When the point defect As_{Sn} (site 1 of 6) in monoclinic Sn3Ge2 in C2, no. 5 (1 in 18) is calculated with DFT (LDA) (remark: doubtful: it includes the strain energy of another functional's geometry), the energy of substitution is 0.3 eV. When a vanadium dopant on a Mo site (site 2 of 2) in triclinic MoNaO2 in P-1, no. 2 (1 in 8) is calculated with WC (remark: doubtful: it includes the strain energy of another functional's geometry), the energy of substitution is -0.9 eV. When the point defect Cl_{Se} (site 4 of 5) in trigonal Pt3Zr2Se10 in P-3m1, no. 164 (1 in 30) is calculated with rVV10, the energy of substitution is -0.8 eV. When the point defect Si_{Ge} in tetragonal Zn2ScGe in P4/mmm, no. 123 (1 in 8) is calculated with DFT (LDA) (remark: doubtful: it includes the strain energy of another functional's geometry), the energy of substitution is 0.1 eV. We ran DFT-HSE06 on N substituting for C (site 3 of 4) in Hf2Ti3Nb3C4 in P3m1 (1 in 16) and found that its energy of substitution is -1.3 eV. When the point defect Bi_{Ca} in orthorhombic Ti2CaO4 in Cmcm, no. 63 (1 in 6) is calculated with DFT (LDA) (remark: doubtful: it includes the strain energy of another functional's geometry), the energy of substitution is 7.2 eV. We ran DFT-r2SCAN on the point defect Mn_{Ni} in L21 Ni2MgSb (1 in 16) and found that its energy of substitution is 0.5 eV. We ran DFT-r2SCAN on the point defect Ti_{Ta} (next to 7 Al, 5 Cu, 1 Ta and 3 W) in monoclinic Al4Cu4WTa3 in Cm, no. 8 (1 in 9) and found that its energy of substitution is 0.0 eV. We ran DFT-HSE06 on the point defect Ba_{Sr} (next to 4 Ag and 3 Ga) in monoclinic GaAgSr2 in P21/m, no. 11 (1 in 16) and found that its energy of substitution is 0.0 eV. When the point defect O_{N} in hexagonal Ca3N in P63/mcm, no. 193 (1 in 6) is calculated with DFT-r2SCAN, the energy of substitution is -3.4 eV. When P substituting for N (site 2 of 2) in Y5ScN6 in C2/m (1 in 24) is calculated with DFT-PBEsol, the energy of substitution is 2.3 eV. When the point defect Zn_{In} (site 2 of 2) in tetragonal AlIn3Y12 in P4/mmm, no. 123 (1 in 6) is calculated with DFT-r2SCAN, the energy of substitution is 1.2 eV. When Ge substituting for Fe in fcc Fe in Fm-3m (1 in 27) is calculated with DFT-HSE06 (remark: doubtful: it includes the strain energy of another functional's geometry), the energy of substitution is -0.3 eV. When the point defect Ge_{Ga} in rhombohedral GaIn3As3Sb in R3m, no. 160 (1 in 4) is calculated with DFT-HSE06 (remark: doubtful), the energy of substitution is 1.4 eV. When the point defect Sb_{Te} (next to 1 Nb and 2 W) in orthorhombic MoW2NbTe8 in Pmm2, no. 25 (1 in 16) is calculated with rev-vdW-DF2, the energy of substitution is 1.0 eV. When the point defect Ga_{Sn} in monoclinic HfSnK2Se4 in P2/m, no. 10 (1 in 4) is calculated with BEEF-vdW (remark: doubtful: it includes the strain energy of another functional's geometry), the energy of substitution is 0.4 eV. When the point defect Ga_{Pb} (site 2 of 3) in monoclinic HgSn2Pb3Te6 in Pm, no. 6 (1 in 6) is calculated with r2SCAN+rVV10, the energy of substitution is 0.8 eV. When the point defect P_{Te} (next to 2 V and 1 Zr) in a sheet of VZr2S4Te2 (1 in 6) is calculated with DFT-HSE06 (remark: doubtful: it includes the strain energy of another functional's geometry), the energy of substitution is 1.6 eV. We ran DFT-r2SCAN on the point defect C_{P} (site 3 of 3) in monoclinic Al4InP3Sb2 in Cm, no. 8 (1 in 9) and found that its energy of substitution is 2.2 eV. We ran DFT-HSE06 on the point defect Hg_{Na} in rhombohedral AgNaF2 in R-3m, no. 166 (1 in 7) (remark: doubtful: it includes the strain energy of another functional's geometry) and found that its energy of substitution is 4.8 eV. When the point defect Si_{As} (site 1 of 2) in tetragonal Ca8As5P in I-4, no. 82 (1 in 10) is calculated with TM (remark: doubtful: it includes the strain energy of another functional's geometry), the energy of substitution is 2.1 eV. When the point defect Cu_{Zn} in tetragonal ZnIr3V2 in P4/mmm, no. 123 (1 in 4) is calculated with DFT-PBEsol, the energy of substitution is 0.7 eV. When the point defect C_{Zn} in stannite-type copper zinc germanium sulfide (1 in 5) is calculated with MACE-MPA-0 (machine-learned potential), the energy of substitution is 5.5 eV. When O substituting for N in V3PdN in R-3m (1 in 7) is calculated with DFT-HSE06, the energy of substitution is -0.9 eV.